Computed values

## tetragonal Sc₂RuIn in P4/mmm, tetragonal, cell and coordinates from the r²SCAN meta-GGA
r2SCAN with spin–orbit coupling results
average Fermi velocity: 6.84 ×10⁵ m/s

## fourth transition state in the aqueous cleavage of the Ge-O bond of Ge(OH)3-OGeH3 (a cluster model of GeO2) by water, 3 further explicit waters, in pure water, associative path; at this point: Ge-O breaks
ωB97M-V/SMD//B3LYP-D4 results
Wiberg bond index of the Ge–O bond to the leaving group: 0.21
intrinsic atomic orbital partial charge on the central germanium atom: 1.74 e
leaving O atom charge (IAO): -0.83 e

## freestanding (110)-oriented tetragonal ZrO₂ (P42/nmc) thin film with a thickness of 6 cation layers, indices for (a, b, c) = (3.6, 3.6, 5.2) Å, 2 H₂O(ads) per 26 Å² on each side
PBEsol on r2SCAN+rVV10 geometries results
remark: not checked against measurements
energy measured from the monoclinic (P21/c) bulk and a reservoir of free H₂O at 0 K: -1.8 meV per cation
relative energy of the parent bulk polymorph, referenced to bulk monoclinic P21/c: 78.7 meV per cation

## dissociation of adsorbed cyclo[CH₂CH₂CH₂CH₂CH₂CH₂CH₂CH] into cyclo[CH₂CH₂CH₂CH₂CH₂CH₂CHCH]* and H* on Cu(111)
r2SCAN+rVV10//rev-vdW-DF2 results
remark: not checked against measurements
reaction energy with each species adsorbed separately: -0.34 eV

## amorphous SiO2 with 4.1 OH per nm², inhibitor layer of chlorotrimethylsilane (bound by SiMe3Cl + H* → SiC3H9* + HCl), 1.45 nm² cell
HSE06-D3(BJ)//r2SCAN+rVV10 results
remark: r2SCAN+rVV10 missed its lab check on layers' densities and losses; one patch of a glass that a learned potential made; the slab has a lower form; this layer may not form
reaction energy per additional molecule on increasing the coverage from 0 to 0.7 nm⁻²: -0.40 eV
reaction energy per additional molecule on increasing the coverage from 0.7 to 1.4 nm⁻²: -0.37 eV
reaction energy per additional molecule on increasing the coverage from 1.4 to 2.1 nm⁻²: -0.21 eV
reaction energy per additional molecule on increasing the coverage from 2.1 to 2.8 nm⁻²: 0.04 eV
reaction energy per additional molecule on increasing the coverage from 2.8 to 3.4 nm⁻²: 0.33 eV

## the reaction star-C4* → CCC* + C* on Al/Ni-terminated NiAl(110), star-C4: three bare carbon atoms around a fourth
RPBE//rev-vdW-DF2 results
remark: not checked against measurements
reaction energy with each species adsorbed separately: -1.15 eV

## hexagonal SiC in P6₃mc, hexagonal, silicon recoil atom, primary knock-on atom with 4 bonds to carbon on one of the crystallographically distinct 4H sites, supercell of 192 atoms at 0 K, launched in the [-0.2 -0.8 1 0.35] direction, 54° from head-on to a bonded atom, along a line missing the silicon atom 4.3 Å ahead by 0.7 Å
r2SCAN molecular dynamics results
peak kinetic energy of the most energetic secondary recoil for a primary recoil of 35.7 eV: 5.5 eV
peak kinetic energy of the most energetic secondary recoil for a primary recoil of 42.8 eV: 9.5 eV
peak kinetic energy of the most energetic secondary recoil for a primary recoil of 51.4 eV: 15.7 eV
peak kinetic energy of the most energetic secondary recoil for a primary recoil of 61.6 eV: 24.1 eV
peak kinetic energy of the most energetic secondary recoil for a primary recoil of 67.5 eV: 29.2 eV
peak kinetic energy of the most energetic secondary recoil for a primary recoil of 74 eV: 34.9 eV

## Ga-Zn-O in the amorphous phase (Ga:Zn at. ratio 2:1), Ga atom (neighbours O at 1.83, 1.85 and 1.89 Å; H at 1.57 Å; nearest metal Ga at 3.00 Å; 1.57 Å from the defect) at an O vacancy holding one H (charge +1; as H on metal; the missing O was bonded to 2 Ga and 2 Zn; nearest metals Ga at 1.8 Å, Zn at 2.1 Å, Ga at 2.4 Å, Zn at 2.6 Å and Ga at 3.4 Å)
HSE06 ΔSCF on r2SCAN geometries results
remark: not checked against measurements; a learned potential made the glass; without the cell's charged background, about 0.2 eV higher per unit of positive charge
Ga 2p binding energy relative to the average for gallium in the defect-free film: -0.11 eV

## the gas-phase reaction ZrCp(OiPr)3 → ZrCp(OH)(OiPr)2 + propene
r2SCAN-D4//PBE0-D3(BJ) results
remark: not checked against measurements
ΔrH(298 K): 74.6 kJ mol⁻¹

## cubic MgO in Fm3̄m, cubic, magnesium recoil atom, PKA coordinated by 6 O, 184-atom supercell, 0 K, recoil direction [0.39 -0.47 -1], 32° from the direction to a bonded neighbor, impact parameter 1.1 Å with the O atom 1.8 Å ahead
r2SCAN molecular dynamics results
peak kinetic energy of the most energetic secondary recoil for a primary recoil of 35.7 eV: 8.1 eV
peak kinetic energy of the most energetic secondary recoil for a primary recoil of 42.8 eV: 11.7 eV
peak kinetic energy of the most energetic secondary recoil for a primary recoil of 51.4 eV: 15.7 eV
peak kinetic energy of the most energetic secondary recoil for a primary recoil of 56.3 eV: 17.5 eV
peak kinetic energy of the most energetic secondary recoil for a primary recoil of 61.6 eV: 19.1 eV

## ZrO₂:Gd (6.25 cat%) in the monoclinic P21/c phase with compensating V_O on 1.56% of sites, Zr₃₀Gd₂O₆₃ SQS supercell, one configuration, matched to the polar phase's (001) plane at -2% biaxial strain, own lowest-energy orientation
r2SCAN+rVV10 results
mass density: 6.093 g/cm^3
effective infrared-active mode frequency: 362 1/cm

## a Si vacancy near the interface of SiO2 on Si0.75Ge0.25(001) strained to Si, 4.8 Å into the Si0.75Ge0.25 from interface 2, at a site bonded to 1 Ge + 3 Si
HSE results
remark: one site in one model; a nearby site is lower; a lower state of another sort isn't counted; includes a wider rearrangement of the stack; this method missed its lab check; includes rebonding
optical (vertical) defect level for charge -1 → -2, referenced to the valence band edge of Si₀.₇₅Ge₀.₂₅: 1.12 eV
relaxation energy after the vertical transition from charge -1 to -2: 0.22 eV
optical (vertical) defect level for charge -2 → -1, referenced to the valence band edge of Si₀.₇₅Ge₀.₂₅: 0.51 eV
relaxation energy after the vertical transition from charge -2 to -1: 0.39 eV
ΔQ = (Σ mi ΔR_i²)^½ between charge states -1 and -2: 13.1 amu^½ Å

## yttrium-doped Al₀.₇₅Sc₀.₂₅N, hexagonal BN-like polymorph with planarity enforced, 4.17% cation-site doping, zero stress, one Al₃₄Sc₁₂Y₂N₄₈ special quasirandom structure (SQS)
r2SCAN+rVV10 results
mean net Bader charge of Al: 2.51 e
mean net Bader charge of Sc: 1.88 e
mean net Bader charge of Y: 1.96 e
mean net Bader charge of N: -2.33 e

## OH/H-terminated AlN(101̄0) (one OH on each top-layer Al, one H on each top-layer N), surface Al atom (bonded to 4 N; 2.6 Å below the surface's top heavy atom; one of 6 alike)
r2SCAN ΔSCF on r2SCAN+rVV10 geometries results
remark: its lab check passed, but had no case like this; the surface is metastable, as it has a lower form
Al 2p3/2 binding energy shift relative to the substrate peak: 0.19 eV
Al 2p3/2 initial-state shift vs. the substrate line: -0.04 eV
ΔBE_final(Al 2p3/2) vs. substrate peak: 0.23 eV

## gas-phase reaction Sr(NEtMe)2 → SrH(NEtMe) + MeN=CHMe
CCSD(T)//PBE0-D3(BJ) results
remark: not checked against measurements
ΔrH(298 K): 156.3 kJ mol⁻¹

## bare α-Al2O3(0001), Cl atom (in BCl2; bonded to B, and to Al of the surface; one of 2 alike) of reacted BCl3 (split into BCl2 (on Al and O) and Cl (on Al)), coverage 0.73 per nm²
r2SCAN ΔSCF on r2SCAN+rVV10 geometries results
remark: its lab check passed, but had no case like this; other products may be lower
chlorine 2p3/2 ionisation energy referred to the adsorbate-free surface's vacuum level after calibration against a single measured line: 204.91 eV